chalcopyrite CuInTe2, tantalum dopant on an indium site (Ta_{In}), 1 in every 8 substituted by HSE06 => substitution energy 2.11 eV
ilmenite-type SnTiO3 (space group R-3), sheet, 2 layers by rVV10+U => ionization potential 4.82 eV
(101)-oriented tetragonal Ag4Cu surface (space group P4/nmm), d_slab = 11.3 Å by r2SCAN => mean distance to the nearest neighbour 2.695 Å, distance between the film's outermost nuclei 10.60 Å, shortest distance between two atoms 2.432 Å
LiSrP (space group P-6m2), (11-20) surface, 10.6 Å film by HISS => calculated band gap 1.15 eV
orthorhombic ordered In0.4Ga0.6Sb (space group F222), tin dopant on an antimony site (Sn_{Sb}) (next to 4 Ga and 2 Sb), 1 in every 15 substituted by MS0 (remark: doubtful: it includes the strain energy of another functional's geometry) => substitution energy 0.03 eV
AgInP2Se6 (space group P-31c), sheet, 1 layer by mBEEF => electron effective mass 0.28 m_e
(010)-oriented orthorhombic HfGa2 surface (space group Cmmm), d_slab = 12.7 Å by TM => work function 3.99 eV
(100)-oriented tetragonal Mg4LaIr2 surface (space group P42/mnm), d_slab = 8.4 Å by r²SCAN+rVV10 => calculated band gap 0.00 eV
(010)-oriented orthorhombic Pd6AuZn2 surface (space group Fmmm), d_slab = 10.9 Å by HSEsol => calculated band gap 0.00 eV
(110)-oriented cubic AuBi surface (space group Fm-3m), d_slab = 14.4 Å by v2-sregTM => density of states within about 0.2 eV of the Fermi level 0.502 states/eV per atom
TiW2NbO8, (010) thin film, around 10 Å in thickness, indices relative to the ordered structure's axes, outermost O exchanged for Se by HSE06 => work function 4.55 eV
triclinic In3Al3P2Sb4 (space group P1), neutral antimony-site vacancy (V_{Sb}) (site 3 of 4), 24-atom simulation cell, with respect to the elemental phases by PBEsol => formation energy 1.77 eV